| Crystal | Symmetry | System | Theory | Result |
|---|---|---|---|---|
| TaIr2 | - | (010) film, about 12 Å thick, with Co for the outermost Ir | GGA-PBEsol | vacuum work function 4.58 eV |
| BeCu2I4 | #121 | (101) surface, 15.8-Å-thick slab | HSE06 | CBM depth below vacuum 2.36 eV |